Simulation summary

Q: What does r2SCAN+rVV10 give for orthorhombic GaOCl (gallium oxychloride) (Pmmn, No. 59)?
A: The magnetic moment is 0.00 μB/atom.